Computed values

Within r2SCAN+rVV10 with HSE06 band edges, a vacancy on the selenium sublattice in monoclinic CdCsAsSe₃ [P2₁/c, monoclinic] (site 4e at 0.21 0.11 0.47) (remark: further charges may be stable) is found to have an E(2+/1+) - E_VBM of 0.56 eV, an E_CBM - E(2+/1+) of 2.27 eV, an E(1+/0) - E_VBM of 0.94 eV and an E_CBM - E(1+/0) of 1.89 eV.

Within r2SCAN meta-GGA, a complex of hydrogen in an interstitial position and a nitrogen-on-oxygen substitution in tetragonal hafnium orthosilicate [I4₁/amd, tetragonal] is found to have an E(2+/0) - E_VBM of 0.27 eV.

A fluorine-on-oxygen substitution in rhombohedral BZO [R3̄c, rhombohedral] was studied in r2SCAN with HSE06 band edges (remark: further charges may be stable), where its E(1+/0) - E_VBM equals 4.70 eV and its E_CBM - E(1+/0) equals 0.00 eV.

Interstitial bromine in rhombohedral K₃B₆O₁₀Br [R3m, rhombohedral] was studied in r2SCAN with HSE06 band edges, where its E(1+/0) - E_VBM equals 2.02 eV, its E_CBM - E(1+/0) equals 4.63 eV, its E(0/1-) - E_VBM equals 2.96 eV and its E_CBM - E(0/1-) equals 3.69 eV.